alpha-Sr2VO4 (space group I4/mmm) was studied in SCAN, where its density equals 5.31 g/cm³ and its states at Fermi level equals 0.24 per eV per atom.
Cs4TeI2 (space group No. 65) was studied in r²SCAN+rVV10, where its density equals 3.25 g/cm³, its energy above competing phases equals 124 meV/atom and its cohesive energy equals 2.66 eV/atom.
Within r²SCAN, Ta9B8 (space group I-4m2) is found to have a density of 14.37 g/cm³, an energy above competing phases of 22 meV/atom, a cohesive energy of 7.95 eV/atom and a states at Fermi level of 0.20 per eV per atom.
Ga2SiAs (space group No. 115) was studied in r²SCAN, where its density equals 4.51 g/cm³, its energy above competing phases equals 164 meV/atom, its cohesive energy equals 3.37 eV/atom and its states at Fermi level equals 0.30 per eV per atom.
Within r²SCAN+rVV10, ZrSn2Se4 (space group Pbam) is found to have a density of 5.37 g/cm³, an energy above competing phases of 38 meV/atom and a cohesive energy of 4.30 eV/atom.
Within r²SCAN, Y2GaSi (space group No. 38) is found to have a density of 5.02 g/cm³, an energy above competing phases of -19 meV/atom, a cohesive energy of 4.80 eV/atom and a states at Fermi level of 0.33 per eV per atom.
Within r²SCAN, CsBa2GeO4F (space group No. 140) is found to have a density of 5.71 g/cm³, an energy above competing phases of 27 meV/atom and a cohesive energy of 5.02 eV/atom.
AlS (space group No. 10) was studied in r²SCAN, where its density equals 2.07 g/cm³ and its cohesive energy equals 4.27 eV/atom.
Within r²SCAN, CaLa5 (space group No. 12) is found to have a density of 5.19 g/cm³, a cohesive energy of 3.62 eV/atom and a states at Fermi level of 0.96 per eV per atom.
Within r²SCAN, RhBO3 (space group No. 182) is found to have a density of 5.87 g/cm³, an energy above competing phases of 87 meV/atom and a cohesive energy of 5.70 eV/atom.
Within r²SCAN+rVV10, Pb3BiTe2 (space group No. 139) is found to have a density of 8.88 g/cm³, an energy above competing phases of 52 meV/atom, a cohesive energy of 3.09 eV/atom and a states at Fermi level of 0.31 per eV per atom.
Within r²SCAN, Mg3Al4C4S (space group No. 194) is found to have a density of 2.93 g/cm³, an energy above competing phases of 28 meV/atom and a cohesive energy of 4.82 eV/atom.